Calculated properties

rev-vdW-DF2 gives Rh(acac)(CO) adsorbed on Si-terminated MnP-type RhSi(011) (axes b < a < c) (acac: acetylacetonate) a d(Rh–C) in the adsorbate of 1.87 Å.